DFT results

Task: estimate the HSE06 result for a sheet of WMoS3Se (+2% uniaxial strain in its plane, at right angles to a shortest lattice vector, other dimensions held) (remark: doubtful).
Answer: VBM depth below vacuum 6.30 eV

Q: What does rev-vdW-DF2 give for a sheet of NbReSe4?
A: The VBM depth below vacuum is 5.38 eV.

Q: What does HSE12s give for a sheet of ordered SnSe0.5Te0.5 (biaxial in-plane strain ε = +2%)?
A: The VBM depth below vacuum is 4.76 eV.

Task: estimate the optB88-vdW result for a sheet of WMoS3Te (biaxial in-plane strain ε = +0.8%) (remark: doubtful).
Answer: VBM depth below vacuum 6.01 eV

Q: What does PBEsol give for a sheet of Tl3Ga3Se4Te2 (remark: doubtful)?
A: The VBM depth below vacuum is 5.04 eV.

Task: estimate the PBEsol result for a sheet of As2Sb2STe5.
Answer: VBM depth below vacuum 4.63 eV

Task: estimate the LDA result for a sheet of BiSbTe3.
Answer: VBM depth below vacuum 5.35 eV

Q: What does PBEsol give for a sheet of MoSSe (remark: doubtful)?
A: The VBM depth below vacuum is 6.02 eV.

Task: estimate the HSEsol result for a sheet of GeBiSbTe4 (biaxial in-plane strain ε = +2.4%) (remark: doubtful).
Answer: VBM depth below vacuum 5.69 eV

Task: estimate the HSE06 result for a sheet of CoI2 (remark: doubtful: this k-mesh is coarse for a metal).
Answer: VBM depth below vacuum 6.56 eV

Task: estimate the PBEsol result for a sheet of Zr3S4Se2.
Answer: VBM depth below vacuum 5.87 eV

Q: What does PBEsol give for a sheet of antimony tritelluride (Sb2Te3)?
A: The VBM depth below vacuum is 4.84 eV.

Task: estimate the LDA result for a sheet of Pt2SSe3 (on the lattice of Ge2SSe3) (remark: doubtful).
Answer: VBM depth below vacuum 5.95 eV

Q: What does r2SCAN give for a sheet of vanadium trichloride (VCl3) (keeping the TiCl3 lattice)?
A: The VBM depth below vacuum is 6.72 eV.

Q: What does rev-vdW-DF2 give for a sheet of arsenic(III) selenide (As2Se3)?
A: The VBM depth below vacuum is 5.25 eV.

Task: estimate the HSE12s result for a sheet of ordered GeSe0.5Te0.5 (remark: doubtful).
Answer: VBM depth below vacuum 4.28 eV

Q: What does PBEsol give for a sheet of InSiTe3 (+3% biaxial strain in its plane)?
A: The VBM depth below vacuum is 5.42 eV.

Task: estimate the r2SCAN result for a sheet of InBr3.
Answer: VBM depth below vacuum 7.68 eV

Task: estimate the LAK result for a sheet of GaB3N2P2 (uniaxially strained in-plane by +1%, normal to a shortest lattice vector) (remark: doubtful).
Answer: VBM depth below vacuum 5.35 eV

Task: estimate the r2SCAN result for a sheet of Sb4S3Se3 (remark: doubtful).
Answer: VBM depth below vacuum 5.64 eV

Task: estimate the HSE06 result for a sheet of WCrO6 (remark: doubtful).
Answer: VBM depth below vacuum 10.18 eV

Task: estimate the LDA result for a sheet of Sb2S3 (+1.6% uniaxial strain along a shortest lattice vector).
Answer: VBM depth below vacuum 5.64 eV

Q: What does HSEsol give for a sheet of AuF (on the lattice of TlF)?
A: The VBM depth below vacuum is 7.97 eV.

Task: estimate the r2SCAN result for a sheet of ZrSnSSe3 (uniaxially strained in-plane by +2%, normal to a shortest lattice vector) (remark: doubtful).
Answer: VBM depth below vacuum 6.23 eV

Task: estimate the r2SCAN result for a sheet of Ge2Bi2Te5.
Answer: VBM depth below vacuum 5.20 eV

Task: estimate the PBEsol result for a sheet of Sn4Se3Te (on the lattice of Ge4Se3Te) (remark: doubtful: the cells may differ in a second way, such as a distortion that only some of them made, so their differences needn't come from the stated change).
Answer: VBM depth below vacuum 3.65 eV

Task: estimate the r2SCAN result for a sheet of HfZrTi2Se8 (-0.5% uniaxial strain in its plane, at right angles to a shortest lattice vector).
Answer: VBM depth below vacuum 5.62 eV

Task: estimate the WC result for a sheet of tungsten disulphide (WS2) (biaxial in-plane strain ε = +0.5%).
Answer: VBM depth below vacuum 5.69 eV

Q: What does HSE06 give for a sheet of ScGeBiTe4 (remark: doubtful)?
A: The VBM depth below vacuum is 6.18 eV.

Task: estimate the HSE06 result for a sheet of ordered Hf0.8Zr0.2Se2.
Answer: VBM depth below vacuum 6.20 eV

Q: What does mTASK give for a sheet of Ge2Bi2Se5 (biaxial in-plane strain ε = +0.5%)?
A: The VBM depth below vacuum is 5.50 eV.

Task: estimate the HSE06@PBE result for a sheet of Hg6TeS3Se2 (+2.4% biaxial strain in its plane) (remark: doubtful).
Answer: VBM depth below vacuum 5.89 eV